Pd7Al3 (P-1), Hg substituting for Al (10-fold site), 1 in 9 / r2SCAN+rVV10 / density of electronic states g(E) within roughly 0.4 eV on either side of the Fermi level 0.310 states/eV per atom
TiPt3Si6 (P3m1), neutral Pt interstitial, 30-atom cell / MS1 / density of electronic states g(E) within roughly 0.4 eV on either side of the Fermi level 0.327 states/eV per atom
TaZn (P4/nmm) / mBEEF / density of electronic states g(E) within roughly 0.4 eV on either side of the Fermi level 0.766 states/eV per atom
Ge₄Si₅C₃ (P3m1) / r²SCAN / density of electronic states g(E) within roughly 0.4 eV on either side of the Fermi level 0.148 states/eV per atom
TaIrCoAl (P4mm) / r2SCAN+SOC / density of electronic states g(E) within roughly 0.4 eV on either side of the Fermi level 0.593 states/eV per atom
FeCoSi (Pnma), Ge substituting for Si, 1 in 8 / HSE06 (remark: doubtful: the cells may be in different spin or electronic states, so their differences needn't come from the stated change) / density of electronic states g(E) within roughly 0.4 eV on either side of the Fermi level 0.210 states/eV per atom / spin polarisation near the Fermi level 2.33 % / cell spin magnetic moment 32.11 μB / maximum site-projected spin moment 3.107 μB
Ca₂Zn₄InGa₃ (C222), point defect Sn_Zn (site 1 of 3), substitution level 1/12 / HISS / density of electronic states g(E) within roughly 0.4 eV on either side of the Fermi level 0.245 states/eV per atom
Nb4NiP (P4/mcc), neutral P-on-Ni antisite, 24-atom cell / r²SCAN / density of electronic states g(E) within roughly 0.4 eV on either side of the Fermi level 0.739 states/eV per atom